Simulation summary

[r2SCAN shifted to the HSE06 gap] RbCOF₃ in No. 14: index of refraction at 589 nm almost perpendicular to the ab-plane = 1.41, real part of the refractive index for E ∥ b at 589 nm = 1.42, n(589 nm) at 5° from the a axis = 1.44